Formula & Space group & System & Theory & Remark & Result & experiment \\
\hline
CdZn7S7Se & P3m1 & - & SCAN & - & median energy of the optical transitions 6.536 eV & - \\
AgTlMnTe$_2$ & F222 & external pressure of 2 GPa & r2SCAN meta-GGA & - & magnetic moment 0.00 μB/atom & - \\
Bi2Sn3P6 & R3m & - & vdW-DF-cx & - & density of states within about 0.4 eV of the Fermi level 0.269 states/eV per atom & - \\
MgLi$_3$ & Pm$\bar{3}$m & - & GW (G0W0@PBE) & - & theoretical band gap 0.00 eV & - \\
Sr2SnSb2 & Cmc21 & on the lattice of Sr2ZnSb2 & DFT (PBEsol) & - & theoretical band gap 0.00 eV & - \\
BaCuMnSe$_3$ & P2$_1$/m & - & r2SCAN meta-GGA & - & density of states within about 0.4 eV of the Fermi level 0.352 states/eV per atom; spin polarisation near the Fermi level 87.08 %; largest spin moment on one atom 3.859 μB & - \\
UPdZn4 & F-43m & - & mBEEF & - & density of states within about 0.2 eV of the Fermi level 1.199 states/eV per atom; spin polarisation near the Fermi level 69.83 %; largest spin moment on one atom 2.791 μB & - \\
C6N4 & P21/c & -0.8% biaxial strain in the (010) plane & PBEsol+D3(BJ) & doubtful & hole mass (harmonic mean over directions) 2.088 m_e & - \\
HfMnIrGe & F$\bar{4}$3m & - & DFT-LDA & - & bulk modulus 238 GPa & - \\
Mg$_2$SnS$_4$ & Fd$\bar{3}$m & - & mTASK & - & theoretical smallest direct gap 1.679 eV & Mg2SnS4 (orthorhombic, Pnma): band gap 2.05 eV (approximate) \\
SnNi$_3$ & I4/mmm & - & DFT (PBEsol) & - & formation energy -0.21 eV/atom & SnNi3 (LT, P63/mmc): formation enthalpy -99.6 kJ/mol, or -0.258 eV/atom (298 K, nominal composition Ni0.74Sn0.26, tin solution calorimetry) \\
FeSbO4 & I41md & +1.2% biaxial strain in the (001) plane & DFT (PBEsol) & doubtful: the result may have an error that comes from the set-up or the analysis & largest spin moment on one atom 3.693 μB & - \\
Ba$_2$GaNbO$_6$ & P4/mmm & - & evGW0@PBEsol & - & theoretical smallest direct gap 3.080 eV & - \\
SrRh$_4$P$_3$ & P4/mmm & +3.6% shear deformation between [110] and [001] & r2SCAN meta-GGA & - & mean distance to the nearest neighbour 2.426 Å; shortest distance from P to its first shell of neighbours 2.310 Å; longest distance from P to its first shell of neighbours 2.434 Å & - \\
Pb$_2$OF$_2$ & P4$_2$/nmc & - & r2SCAN meta-GGA & doubtful & hole mass (harmonic mean over directions) 3.073 m_e & - \\
MgBeSi$_2$As$_4$ & I$\bar{4}$ & -1% equibiaxial strain in (001) & LAK & - & hole mass (harmonic mean over directions) 0.304 m_e; energy relative to the unstrained cell 1.689 meV/atom; mean in-plane stress, positive in tension -1.242 GPa & - \\
rock-salt GeS & Fm-3m & at 2 GPa & r²SCAN+rVV10 & doubtful & bulk modulus 85 GPa & GeS (alpha-SnS type, Pnma) at ambient pressure: bulk modulus 40.7 GPa \\
LaTiNi$_2$Ge$_2$ & P$\bar{3}$m1 & +1% equibiaxial strain in (0001) & r2SCAN meta-GGA & - & density of states within about 0.2 eV of the Fermi level 0.614 states/eV per atom; energy relative to the unstrained cell 2.881 meV/atom; mean in-plane stress, positive in tension 2.714 GPa & - \\
Ta$_3$Co$_2$Cu$_3$ & P$\bar{6}$2m & - & EAM (force field) & - & bulk modulus 163 GPa & - \\
C$_{10}$H$_{10}$Br$_6$IN$_2$P & C2/m & - & HSE06+D3(BJ) & - & theoretical band gap 1.54 eV & - \\
AgCuCd4 & C2/m & on the lattice of AgCuZn4 & HISS & - & density of states within about 0.2 eV of the Fermi level 0.152 states/eV per atom & - \\
Ni$_2$CuIn & Fm$\bar{3}$m & - & DFT-LDA & doubtful: it includes the strain energy of another functional's geometry & formation energy -0.06 eV/atom & - \\
HfSnPtTe$_6$ & Cm & - & r2SCAN meta-GGA & - & theoretical smallest direct gap 0.648 eV & - \\
YbHg$_2$P$_2$ & P$\bar{3}$m1 & - & DFT (PBEsol) & doubtful & elastic constant C11 118.8 GPa & - \\